Calculated properties

When NiAs-type NbS (P63/mmc) (+1% uniaxial strain along [1-100]) is calculated with HISS, the lowest optical phonon at the zone centre (negative if imaginary) is 158.4 cm⁻¹.
When In5Ga2P5As2 (R3m) (at 1 GPa) is calculated with PET-OMat-S (machine-learned potential), the lowest optical phonon at the zone centre (negative if imaginary) is 29.28 cm⁻¹.
We ran DFT (PBEsol) on CaYIr4 (F-43m, No. 216) (+3% biaxial strain in the (001) plane, other dimensions held) and found that its lowest optical phonon at the zone centre (negative if imaginary) is 44.25 cm⁻¹.
We ran DFT (PBEsol) on GeSiS4 (I-4, No. 82) and found that its lowest optical phonon at the zone centre (negative if imaginary) is 101.8 cm⁻¹, its mean electronic relative permittivity is 5.906, its mean lattice thermal conductivity at 300 K is 6.523 W/(m K), its lattice thermal conductivity across the c axis at 300 K is 5.712 W/(m K), its lattice thermal conductivity along the c axis at 300 K is 8.144 W/(m K) and its mean lattice thermal conductivity at 300 K with a single isotope of each element is 6.644 W/(m K).
We ran DFT (r2SCAN) on CsK4CuO2S (P4/mmm, No. 123) and found that its lowest optical phonon at the zone centre (negative if imaginary) is 46.40 cm⁻¹.
When alpha-arsenic telluride (C2/m, No. 12) (+1% biaxial strain in the (001) plane) is calculated with rVV10, the lowest optical phonon at the zone centre (negative if imaginary) is 38.89 cm⁻¹.
We ran DFT (r2SCAN) on ScBiO4 (C2/c, No. 15) (on the lattice of YBiO4) and found that its lowest optical phonon at the zone centre (negative if imaginary) is 92.74 cm⁻¹.
When SrY2F8 (C2/m) is calculated with DFT (PBEsol), the lowest optical phonon at the zone centre (negative if imaginary) is -31.45 cm⁻¹, the mean electronic relative permittivity is 2.569 and the long-wavelength refractive index (mean over directions) is 1.603.
When YAlF6 (Fm-3m, No. 225) (-3% biaxial strain in the (001) plane) is calculated with BLYP, the lowest optical phonon at the zone centre (negative if imaginary) is -101.1 cm⁻¹, the mean electronic relative permittivity is 1.945, the long-wavelength refractive index (mean over directions) is 1.395 and the birefringence (extraordinary less ordinary index) is 0.005.
When W3Mo3Ru2 (P-4m2, No. 115) is calculated with hybrid DFT (HSE06), the lowest optical phonon at the zone centre (negative if imaginary) is 80.39 cm⁻¹.
When double perovskite Ba2InSbO6 is calculated with DFT (PBEsol), the lowest optical phonon at the zone centre (negative if imaginary) is -65.86 cm⁻¹.
When CsFeF6 (R-3m, No. 166) is calculated with MACE-MPA-0+D3(BJ) (machine-learned potential) (remark: doubtful: it relaxed to a cell whose proportions differ from the given one's by over 8%), the lowest optical phonon at the zone centre (negative if imaginary) is -40.05 cm⁻¹.